Computed values

DFT-HSE06 predicts that selenium at the sulfur position (Se_S) in RhBiS₂ in R3̄m (sublattice concentration 1/14) has a substitution energy E_sub of 0.20 eV.

AM05 gives oxygen at the chlorine position (O_Cl) in PbFCl-type calcium hydride chloride in P4/nmm (sublattice concentration 1/16) (remark: doubtful: it includes the strain energy of another functional's geometry) a substitution energy E_sub of 1.98 eV.

DFT-r2SCAN predicts that indium at the germanium position (In_Ge) in BaSrGeSe₄ in P2₁/m (sublattice concentration 1/4) (remark: doubtful) has a substitution energy E_sub of 0.27 eV.

DFT-HSE06 predicts that gallium at the germanium position (Ga_Ge) (site 2 of 3) in Ca₅Ge₃O₁₁ in P1̄ (sublattice concentration 1/6) has a substitution energy E_sub of 2.47 eV.

SevenNet-0 (machine-learned potential) predicts that selenium at the tellurium position (Se_Te) (10-fold site) in Tl₅Te₃ in I4/mcm (sublattice concentration 1/12) (remark: doubtful: it relaxed to a cell whose proportions differ from the given one's by over 8%) has a substitution energy E_sub of 0.07 eV.

AM05 gives germanium at the phosphorus position (Ge_P) (site 3 of 3) in In₇P₆As in Imm2 (sublattice concentration 1/12) (remark: doubtful: it includes the strain energy of another functional's geometry) a substitution energy E_sub of 1.40 eV.

SevenNet-0 (machine-learned potential) predicts that sulfur at the oxygen position (S_O) (site 7 of 8) in SrZrP₂O₈ in P1̄ (sublattice concentration 1/32) has a substitution energy E_sub of 3.58 eV.

DFT-PBEsol gives germanium at the arsenic position (Ge_As) (site 1 of 3) in Al₅As₃Sb₂ in R3m (sublattice concentration 1/21) (remark: doubtful) a substitution energy E_sub of 1.20 eV.

HSE06+D3(BJ) predicts that arsenic at the sulfur position (As_S) (site 3 of 8) in NbWS₄ in R3m (sublattice concentration 1/24) (remark: doubtful: this method may have relaxed the cell to another structure than the given one) has a substitution energy E_sub of 2.42 eV.

vdW-DF3-opt1 predicts that lanthanum at the strontium position (La_Sr) (site 2 of 2) in Sr₃Cu₄As₄ in P3̄m1 (sublattice concentration 1/9) (remark: doubtful: it includes the strain energy of another functional's geometry) has a substitution energy E_sub of -0.69 eV.

DFT-PBEsol predicts that tin at the antimony position (Sn_Sb) (next to 3 Ag) in Ba₂AgAuSb₂ in P6̄m2 (sublattice concentration 1/8) has a substitution energy E_sub of 0.95 eV.

DFT-HSE06 predicts that sulfur at the fluorine position (S_F) (site 3 of 3) in BaSn₂F₅I in Pmma (sublattice concentration 1/20) (remark: doubtful: it includes the strain energy of another functional's geometry) has a substitution energy E_sub of 5.01 eV.

DFT-PBEsol predicts that indium at the boron position (In_B) in rubidium tetracyanoborate in I4₁/a (sublattice concentration 1/4) has a substitution energy E_sub of 2.26 eV.

r²SCAN+SOC gives arsenic at the selenium position (As_Se) (site 2 of 4) in Hg₅Zn₂Se₇ in P1 (sublattice concentration 1/14) (remark: doubtful: it includes the strain energy of another functional's geometry) a substitution energy E_sub of 1.36 eV.

PET-OMat-S (machine-learned potential) gives vanadium at the titanium position in TiNbSi₂As₂ in P4mm (sublattice concentration 1/4) a substitution energy E_sub of 0.62 eV.

DFT-HSE06 gives antimony at the lead position (Sb_Pb) (9-fold site) in Th₅Pb₄ in P6₃/mcm (sublattice concentration 1/16) a substitution energy E_sub of -1.20 eV.